DFT results

At the r2SCAN level, a-Fe₀.₈₉Ta₀.₁₁ (remark: a learned potential made the glass) shows a modulus of elasticity of 132.129 GPa.

According to r2SCAN+rVV10, amorphous B61H23N16 at 2.078 g/cm³ (remark: a learned potential made the glass) has a modulus of elasticity of 215.519 GPa, a mean coordination of 4.945, an average bond length d_avg of 1.700 Å and a formation energy of -0.240 eV/atom.

At the r2SCAN level, IrFe₅Si₂ [P-4m2] shows a modulus of elasticity of 172 GPa.

According to r2SCAN, a-Ti₀.₆₉Ir₀.₂₅Zr₀.₀₆ (remark: a learned potential made the glass) has a modulus of elasticity of 94.944 GPa.

According to r2SCAN, a-Fe₀.₇₂Si₀.₁₂Zr₀.₁₁Ga₀.₀₅ (remark: a learned potential made the glass; the density missed its lab check) has a modulus of elasticity of 123.292 GPa, a mean coordination by solid-angle shells of 12.435 and a mean bond length by solid-angle shells of 2.655 Å.

According to r2SCAN, melt-quenched amorphous Ni₀.₅₅N₀.₂Al₀.₁₄B₀.₁₁ (remark: a learned potential made the glass) has a modulus of elasticity of 123.786 GPa, a mean coordination of 9.883 and an average bond length d_avg of 2.400 Å.

According to r2SCAN, amorphous Mo43Ta35W22 (remark: a learned potential made the glass) has a modulus of elasticity of 144.027 GPa.

At the r2SCAN level, a-Fe₀.₉₁Ta₀.₀₉ (remark: a learned potential made the glass) shows a modulus of elasticity of 153.145 GPa.

At the r2SCAN level, amorphous Fe65B20Zr15 (remark: a learned potential made the glass; the density missed its lab check) shows a modulus of elasticity of 138.883 GPa, a mean coordination by solid-angle shells of 11.875 and a mean bond length by solid-angle shells of 2.568 Å.

According to r2SCAN, a-Cu₀.₅Ti₀.₃₇Hf₀.₁₃ (remark: a learned potential made the glass; the density missed its lab check) has a modulus of elasticity of 87.763 GPa, a mean coordination by solid-angle shells of 12.287 and a mean bond length by solid-angle shells of 2.768 Å.

At the r2SCAN level, a-Fe₀.₇₄Co₀.₁₆B₀.₁ (remark: a learned potential made the glass) shows a modulus of elasticity of 153.834 GPa.

According to r2SCAN, a-W₀.₆₄Mo₀.₃₆ (remark: a learned potential made the glass) has a modulus of elasticity of 171.078 GPa.

According to r2SCAN, a-Fe₀.₅₅B₀.₃₃Zr₀.₁₂ (remark: a learned potential made the glass; the density missed its lab check) has a modulus of elasticity of 170.839 GPa, a mean coordination by solid-angle shells of 11.475 and a mean bond length by solid-angle shells of 2.469 Å.

At the r2SCAN level, amorphous Co45Fe29B26 (remark: a learned potential made the glass) shows a modulus of elasticity of 175.084 GPa.

According to r2SCAN, a-Fe₀.₈₇P₀.₁₃ (remark: a learned potential made the glass) has a modulus of elasticity of 125.614 GPa.

According to r2SCAN, GaZnTi₂ [P4/mmm] has a modulus of elasticity of 184 GPa and a universal elastic anisotropy (A_U) of 0.97.

At the r2SCAN level, a-Fe₀.₇₄B₀.₁₃Co₀.₀₇Nb₀.₀₆ (remark: a learned potential made the glass) shows a modulus of elasticity of 150.158 GPa.

According to r2SCAN, melt-quenched amorphous W₀.₆₃Zr₀.₂₉N₀.₀₈ (remark: a learned potential made the glass; the density missed its lab check) has a modulus of elasticity of 138.021 GPa, a mean coordination by solid-angle shells of 12.073 and a mean bond length by solid-angle shells of 2.936 Å.